DFT results

- cubic InNb₄Te₄Se₄ (001) surface in F4̄3m, No. 216, d_slab = 16.5 Å: HSE (remark: doubtful: it includes the strain energy of another functional's geometry) surface energy 0.1 J m-2
- tetragonal Zn₃Hg₂S₄Se (100) surface in I4̄m2, No. 119, d_slab = 5.9 Å: HISS+SOC (remark: doubtful: it includes the strain energy of another functional's geometry) surface energy 0.4 J m-2
- Ni3AuBi8 in R-3, (0001) surface, 7.5 Å film: MACE-MPA-0 (machine-learned potential) (remark: doubtful: the cells may differ in a second way, such as a distortion that only some of them made, so their differences needn't come from the stated change) surface energy 0.6 J m-2
- tetragonal ZnCoFe (110) surface in I4mm, No. 107, d_slab = 10.1 Å: r²SCAN surface energy 1.8 J m-2
- orthorhombic NiPt₆Mn₂ (010) surface in Fmmm, No. 69, d_slab = 11.3 Å: HSE (remark: not the ground state; doubtful: it includes the strain energy of another functional's geometry) surface energy 1.6 J m-2
- orthorhombic AlAgS₂ (100) surface in Pna2₁, No. 33, d_slab = 6.6 Å: HSE surface energy 0.3 J m-2
- tetragonal NiZnYGe₂ (100) surface in I4̄m2, No. 119, d_slab = 4.0 Å: BEEF-vdW (remark: doubtful: it includes the strain energy of another functional's geometry) surface energy 1.2 J m-2
- monoclinic InNiCoSb (100) surface in P2₁, No. 4, d_slab = 14.6 Å: r²SCAN-L (remark: doubtful: it includes the strain energy of another functional's geometry) surface energy 0.4 J m-2
- orthorhombic VCuK₂Se₄ (100) surface in Fddd, No. 70, d_slab = 4.2 Å: r²SCAN surface energy 0.7 J m-2
- Ca4IrCu in C2/c, (001) surface, 10.6 Å film: HSE (remark: doubtful: it includes the strain energy of another functional's geometry) surface energy 0.7 J m-2
- orthorhombic Ni₂Pd (100) surface in Immm, No. 71, d_slab = 6.5 Å: MEAM (force field) surface energy 1.8 J m-2
- hexagonal Cu₅Au (101̄0) surface in P6̄2m, No. 189, d_slab = 7.8 Å: PET-MAD-S 1.6 (machine-learned potential) surface energy 1.6 J m-2
- Heusler AlCo₂Nb (110) surface in Fm3̄m, No. 225, d_slab = 8.3 Å: GGA-PBEsol surface energy 2.3 J m-2
- LaScIn in P4/nmm, (001) surface, 7.8 Å film: PBEsol+SOC surface energy 0.6 J m-2
- CaNi2P4 in Fddd, (010) surface, 4.6 Å film: HISS (remark: doubtful: it includes the strain energy of another functional's geometry) surface energy 1.0 J m-2
- orthorhombic Cu₂LiKBr₄ (001) surface in I222, No. 23, d_slab = 4.2 Å: GGA-PBEsol surface energy 0.1 J m-2